Calculated properties

a-In-Ga-Zn-O (In:Ga:Zn = 3:2:1) containing an F_i defect, fluoride site at q = -1, bond lengths F–Ga 2.00 Å, F–In 2.30 and 2.51 Å, Fermi level at the CBM, relative to ½F₂ by HISS (remark: a learned potential made the glass; not checked against measurements; one site in one model) -> formation energy (charge -1) -3.59 eV
amorphous InGaZnO_x (In/Ga/Zn molar ratio 1/1/4), Zn atom (bonded to 4 O; 2.53 Å from the defect) at interstitial H (charge +1; as a hydroxyl; nearest metals In at 2.5 Å, Zn at 2.5 Å, Zn at 2.5 Å, Zn at 2.7 Å and In at 2.8 Å) by r²SCAN (remark: not checked against measurements; a learned potential made the glass; includes a lasting rearrangement of the glass; without the cell's charged background, about 0.2 eV higher per unit of positive charge; with the core hole its sign may differ) -> initial-state Zn 1s binding-energy shift (relative to its element's mean in the defect-free film) 0.13 eV, initial-state Zn 1s binding-energy shift (relative to the same atom without the defect) 0.20 eV
HfZrO₄ (HZO) (Pc, No. 7), nitrogen substitutional on oxygen neighboring a tungsten substitutional on hafnium (N_O–W_Hf), polar orthorhombic phase, Hf and Zr in alternate (001) planes, charge +1, at a 3-fold site of O, C1 symmetry, local vibrational mode: the only one, mainly a stretch of W-N by RPBE at r2SCAN's lattice (remark: its lab check passed, but had no case like this) -> harmonic wavenumber 967 cm-1
interstitial H in non-crystalline In-Ga oxide of metal ratio In:Ga = 1:1, N = 180 atoms, sample 8 by r2SCAN + transition-state theory (remark: a learned potential made the glass; not checked against measurements) -> ratio of the proton's diffusivity to the deuteron's (at 100 °C) 1.7, ratio of the proton's diffusivity to the deuteron's (at 200 °C) 1.6, ratio of the proton's diffusivity to the deuteron's (at 300 °C) 1.6, ratio of the proton's diffusivity to the deuteron's (at 400 °C) 1.6
gas-phase oxidative addition of CH₃OH to RhCl(CO) to form RhH(CH₃O)Cl(CO) by transition-state theory with Eckart tunneling on PBE0-D3(BJ)//ωB97X-D3(BJ) (remark: the same calculation in ωB97M-V missed its lab check on rates; needs a change of spin, so may be far slower; may be far slower at low pressure) -> log10 of the rate constant in cm³ molecule⁻¹ s⁻¹ (100 °C, singlet path, high-pressure limit) -19.2, log10 of the rate constant in cm³ molecule⁻¹ s⁻¹ (200 °C, singlet path, high-pressure limit) -18.1, log10 of the rate constant in cm³ molecule⁻¹ s⁻¹ (300 °C, singlet path, high-pressure limit) -17.4, log10 of the rate constant in cm³ molecule⁻¹ s⁻¹ (400 °C, singlet path, high-pressure limit) -16.8
a-InGaZnO₄ at a low density of 4.75 g/cm³, In atom (bonded to 4 O; 3.34 Å from the defect) at an O vacancy holding one H (charge +1; as H on metal; the missing O was bonded to 1 In, 1 Ga and 2 Zn; nearest metals Zn at 1.7 Å, Zn at 1.9 Å, Ga at 2.2 Å, In at 2.5 Å and Zn at 3.1 Å) by r²SCAN (remark: not checked against measurements; a learned potential made the glass; without the cell's charged background, about 0.2 eV higher per unit of positive charge; with the core hole its sign may differ) -> initial-state In 1s binding-energy shift (relative to its element's mean in the defect-free film) 0.57 eV, initial-state In 1s binding-energy shift (relative to the same atom without the defect) 0.09 eV
β-gallium oxide, carbon substitutional on oxygen neighboring interstitial hydrogen (C_O–Hᵢ), charge +3, on the O site with 3 Ga at 1.84 to 1.94 Å, atom: C with 1 H at 1.09 Å, 2 O at 1.46 Å and 1 Ga at 2.00 Å, part of the defect by HSE06 ΔSCF on r2SCAN geometries (remark: such values missed their lab check) -> core-level C 1s binding-energy shift (relative to interstitial C at charge +4) -4.69 eV
antipolar orthorhombic Pbca ZrO₂ with a silicon cation fraction of 6.25%, polar-phase (001) in-plane lattice, ε_∥ = -2%, this phase in its lowest-energy epitaxial orientation, single quasirandom Zr₃₀Si₂O₆₄ supercell by r2SCAN+rVV10 (remark: not checked against measurements) -> energy relative to the polar Pca21 film -3.6 meV per formula unit
third transition state in the aqueous cleavage of the Ge-Cl bond of Ge(OH)3-Cl by acid hydrolysis with H3O⁺, 3 further explicit waters, etchant at 1 mol/L, associative path; at this point: Ge-Cl breaks by ωB97M-V/SMD//B3LYP-D4 -> Ge-Cl Wiberg bond order (bond to the leaving group) 0.25, intrinsic atomic orbital charge on the central Ge 1.72 e, intrinsic atomic orbital charge on the leaving Cl -0.73 e
Si dangling bond (backed by three O) with added F near the interface of SiO2 on Si0.75Ge0.25(110) strained to Si, distance from interface 2 into the amorphous SiO₂: 4.3 Å by r²SCAN (remark: one site in one model; the site was built around H, so may be tight; a lower structure may be missing; not checked against measurements) -> binding energy (positive if bound) relative to a free F atom (charge 0 before and after) 7.04 eV, binding energy (positive if bound) relative to a free F atom (Fermi level at the VBM of Si0.75Ge0.25) 6.75 eV, binding energy (positive if bound) relative to a free F atom (Fermi level at mid-gap of Si0.75Ge0.25) 7.02 eV, binding energy (positive if bound) relative to a free F atom (Fermi level at the CBM of Si0.75Ge0.25) 7.04 eV
an O vacancy near the interface of amorphous HfO2 on amorphous In3GaZn2O8, 1.2 Å into the amorphous HfO2 from interface 2, at a site bonded to 3 Hf by HISS (remark: one site in one model; shallow levels aren't counted; the defect moves or rebonds away from this site; a lower structure may be missing) -> stable charge across the gap of amorphous In3GaZn2O8 2 e
monoclinic HfO2 (P21/c), Hg on Hf's site, net spin 1 μB at charge -3 and 0 μB at charge -4, in a metastable form at charge -3 by r2SCAN + one-dimensional multiphonon theory with HSE06 coupling (remark: one charge is never the lowest (negative U); it has rearranged away from the named sites; the host also self-traps holes; other routes probably dominate; such values missed their lab check badly, and real capture can be far faster) -> direct multiphonon capture cross-section at 300 K (hole capture at charge -4) 1.2e-22 cm²